Calculated properties

| formula | symmetry | case | theory | remark | specific surface energy [J/m²] |
|---|---|---|---|---|---|
| ScTiRu2(103) slab | P4/mmm, No. 123 | - | DFT-PBEsol | - | 2.57 |
| Hf2Ni(332) slab | I4/mcm, No. 140 | spin polarisation off | DFT-r2SCAN | - | 2.10 |
| Pb4Sn2SbAsO13(110) slab | C2, No. 5 | - | DFT-r2SCAN | perhaps lowered by a distortion | 0.77 |
| Ba3SiO(110) slab | I4/mcm, No. 140 | - | DFT-r2SCAN | may be polar | 0.64 |
| AgCdBS3(11-2) slab | Cc, No. 9 | - | r2SCAN+rVV10 | perhaps lowered by a distortion | 0.53 |
| Ti3NbC2N2 | P4/mmm | (001) surface | DFT-r2SCAN | - | 1.53 |
| Ca4Sb2S(100) slab | I-42d, No. 122 | alternative termination | r2SCAN+rVV10 | may be polar | 1.02 |
| CsGaSBr2(001) slab | P-1, No. 2 | - | DFT-r2SCAN | - | 0.07 |
| WSeS | P-6m2 | (11-28) surface | r2SCAN+rVV10 | - | 1.52 |
| CsPbF3(122) slab | Amm2, No. 38 | - | r2SCAN+rVV10 | - | 0.22 |
| Ac2InGe2(221) slab | P4/mbm, No. 127 | - | DFT-PBEsol | - | 0.91 |
| AgMg2AlTe4(102) slab | I-42m, No. 121 | - | DFT-r2SCAN | - | 0.37 |